Simulation summary

PBE predicts that the V_In× defect in ordered In₀.₇₅Ga₀.₂₅As [P4̄3m, no. 215] (32 atoms per supercell) has a mean outward displacement of first-shell atoms from the defect site of -0.314 Å and a largest atomic shift in the host crystal of 0.329 Å.

LDA predicts that the Ti_Ga× defect in YTi₂Ga₄ [I4/mmm, no. 139] (28 atoms per supercell) has a mean outward displacement of first-shell atoms from the defect site of -0.015 Å and a largest atomic shift in the host crystal of 0.150 Å.